DFT results

formula  system  functional  remark  height of O above the clean surface's top atoms [Å]  distance from O to the nearest Si [Å]  distance from O to the nearest Ru [Å]  distance from O to the nearest other O of the layer [Å]  Bader charge of O [e]
transition state for diffusion of O into the Ru/Si-terminated CsCl-type RuSi(110) surface  Γ_O = 9.6 nm⁻² (7 atoms per cell), only the most weakly bound adatom displaced, between the most stable site 0–2.15 Å deep and the most stable site 2.15–4.3 Å deep  rev-vdW-DF2  the layer reconstructs the surface, and other reconstructions may be lower; a whole plane shifted sideways, so it may depend on the slab's size; the saddle leads to a state with another adatom moved  -1.81  1.70  1.98  3.23  -1.28